First-principles data

- ZnBr2 (R-3m): r2SCAN+D4 frequency of the highest optical mode at q = 0 neglecting LO–TO splitting 198 1/cm, strongest Raman mode frequency 165 1/cm, differential Raman cross-section per unit volume of the most intense peak above 50 cm⁻¹ 402.7 10⁻⁹ per cm and steradian, total Raman scattering efficiency above 50 cm⁻¹ (excluding LO modes) 568.9 10⁻⁹ per cm and steradian, area of the strongest Raman peak normalized to the total area above 50 cm⁻¹ (LO phonons omitted) 71 %
- Ba(N3)F (P4/nmm): DFT (r2SCAN) frequency of the highest optical mode at q = 0 neglecting LO–TO splitting 2200 1/cm, dominant Raman peak position (120–400 cm⁻¹ window) 202 1/cm, Raman scattering efficiency of the strongest peak in the 120–400 cm⁻¹ range 132.1 10⁻⁹ per cm and steradian, combined scattering efficiency of all Raman peaks from 120 to 400 cm⁻¹ (longitudinal optical phonons omitted) 169.8 10⁻⁹ per cm and steradian, area of the most intense Raman band in the 120–400 cm⁻¹ range as a percentage of the full-spectrum area 21 %
- BrF3 (Cmc21): r2SCAN+rVV10 frequency of the highest optical mode at q = 0 neglecting LO–TO splitting 639 1/cm, dominant Raman peak position (120–400 cm⁻¹ window) 216 1/cm, Raman scattering efficiency of the strongest peak in the 120–400 cm⁻¹ range 226.9 10⁻⁹ per cm and steradian, combined scattering efficiency of all Raman peaks from 120 to 400 cm⁻¹ (longitudinal optical phonons omitted) 816.1 10⁻⁹ per cm and steradian, area of the most intense Raman band in the 120–400 cm⁻¹ range as a percentage of the full-spectrum area 13 %
- GeH3F (Cmc21): r2SCAN+rVV10 frequency of the highest optical mode at q = 0 neglecting LO–TO splitting 2232 1/cm
- AlPS4 (P222): r2SCAN+rVV10 frequency of the highest optical mode at q = 0 neglecting LO–TO splitting 600 1/cm, dominant Raman peak position (120–400 cm⁻¹ window) 155 1/cm, Raman scattering efficiency of the strongest peak in the 120–400 cm⁻¹ range 322.3 10⁻⁹ per cm and steradian, combined scattering efficiency of all Raman peaks from 120 to 400 cm⁻¹ (longitudinal optical phonons omitted) 674.2 10⁻⁹ per cm and steradian, area of the most intense Raman band in the 120–400 cm⁻¹ range as a percentage of the full-spectrum area 23 %
- Sr3WO4F4 (I-42m): DFT (r2SCAN) frequency of the highest optical mode at q = 0 neglecting LO–TO splitting 907 1/cm, dominant Raman peak position (700–1400 cm⁻¹ window) 907 1/cm, Raman scattering efficiency of the strongest peak in the 700–1400 cm⁻¹ range 69.4 10⁻⁹ per cm and steradian, combined scattering efficiency of all Raman peaks from 700 to 1400 cm⁻¹ (longitudinal optical phonons omitted) 83.0 10⁻⁹ per cm and steradian, area of the most intense Raman band in the 700–1400 cm⁻¹ range as a percentage of the full-spectrum area 33 %
- LaY4Pd3 (P4/mmm): DFT (r2SCAN) frequency of the highest optical mode at q = 0 neglecting LO–TO splitting 175 1/cm, lowest optical phonon frequency 40 1/cm, vibrational frequency of lanthanum moving in phase with its own copies 62 1/cm
- AuCu3-type YSn3 (Pm-3m): DFT (r2SCAN) frequency of the highest optical mode at q = 0 neglecting LO–TO splitting 147 1/cm, lowest optical phonon frequency 66 1/cm, vibrational frequency of yttrium moving in phase with its own copies 114 1/cm
- AlSeCl (P21/c): r2SCAN+rVV10 frequency of the highest optical mode at q = 0 neglecting LO–TO splitting 523 1/cm, dominant Raman peak position (120–400 cm⁻¹ window) 211 1/cm, Raman scattering efficiency of the strongest peak in the 120–400 cm⁻¹ range 426.5 10⁻⁹ per cm and steradian, combined scattering efficiency of all Raman peaks from 120 to 400 cm⁻¹ (longitudinal optical phonons omitted) 550.7 10⁻⁹ per cm and steradian, area of the most intense Raman band in the 120–400 cm⁻¹ range as a percentage of the full-spectrum area 59 %
- LaAu2Si2 (I4/mmm): DFT (r2SCAN) frequency of the highest optical mode at q = 0 neglecting LO–TO splitting 285 1/cm, lowest optical phonon frequency 32 1/cm, vibrational frequency of lanthanum moving in phase with its own copies 88 1/cm
- Na2SeO4 (Fddd): r2SCAN+rVV10 frequency of the highest optical mode at q = 0 neglecting LO–TO splitting 895 1/cm, dominant Raman peak position (700–1400 cm⁻¹ window) 849 1/cm, Raman scattering efficiency of the strongest peak in the 700–1400 cm⁻¹ range 157.9 10⁻⁹ per cm and steradian, combined scattering efficiency of all Raman peaks from 700 to 1400 cm⁻¹ (longitudinal optical phonons omitted) 208.0 10⁻⁹ per cm and steradian, area of the most intense Raman band in the 700–1400 cm⁻¹ range as a percentage of the full-spectrum area 55 %
- BaSrH3 (P-6m2): DFT (r2SCAN) frequency of the highest optical mode at q = 0 neglecting LO–TO splitting 1009 1/cm, lowest optical phonon frequency 72 1/cm, vibrational frequency of hydrogen moving in phase with its own copies 677 1/cm